Computed values

Compound, Symmetry, System, Method, Longitudinal speed of sound in a polycrystal [km/s], Transverse speed of sound in a polycrystal [km/s], Elastic Debye temperature [K], experiment
GaSb, F-43m, fixed InSb cell, LDA, 3.263, 2.231, 224.0, "unstrained GaSb (F-43m): longitudinal speed of sound = 4.26 km/s (298 K), transverse speed of sound = 2.52 km/s, Debye temperature = 265 K"